When In1 N1 Ti2 (R3̄m) is calculated with HSE06 hybrid DFT, the density of states within about 0.4 eV of the Fermi energy is 0.371 states/eV per atom. We ran OFR2 on Hg substituting for Zn in SrPtCuZn (R3m) (1 in 8) (remark: doubtful) and found that its density of states within about 0.4 eV of the Fermi energy is 0.373 states/eV per atom. We ran optB88-vdW on a nickel atom occupying a titanium lattice site in Co7 Ge6 Ti4 (Im3̄m) (25% Ni-doped) and found that its density of states within about 0.4 eV of the Fermi energy is 0.642 states/eV per atom. When a neutral N interstitial in Pd2AgB (R3m) (28-atom cell) is calculated with DFT (PBEsol), the density of states within about 0.4 eV of the Fermi energy is 0.254 states/eV per atom. When an indium atom occupying a tin lattice site (site 1 of 2) in Se8 Sn3 Zr1 (P2/m) (substituted fraction x = 1/9) is calculated with r²SCAN+D3(BJ)-ATM, the density of states within about 0.4 eV of the Fermi energy is 0.410 states/eV per atom. When a gold atom occupying a palladium lattice site (3-fold site) in As3 Pd4 Sr2 (I4̄m2) (substituted fraction x = 1/20) is calculated with r2SCAN meta-GGA, the density of states within about 0.4 eV of the Fermi energy is 0.374 states/eV per atom. We ran r2SCAN meta-GGA on a neutral Si vacancy (next to 1 Mo, 5 Si and 4 Ti) in TiWMo2Si8 (P4/mmm) (48-atom cell) and found that its density of states within about 0.4 eV of the Fermi energy is 0.274 states/eV per atom. When Al1 Cu1 Ni6 (C2/m) is calculated with N12, the density of states within about 0.4 eV of the Fermi energy is 1.307 states/eV per atom, the near-E_F spin polarization is -19.98 % and the largest local magnetic moment (spin contribution) is 0.248 μ_B.